PBEsol + a wind-force scattering model predicts that the exchange of a solute Ti atom with a neighboring Mo vacancy in Mo (space group Im-3m) (migration path of 2.73 Å, initial-to-final site vector (0.5, 0.5, 0.5) in crystal coordinates) (remark: the same calculation in r2SCAN missed its lab check; its sign is often wrong in transition metals) has an electron-wind coefficient K = Z*_wind ρ for current along the jump (negative for a push along the electron flow) of 66 μΩ·cm.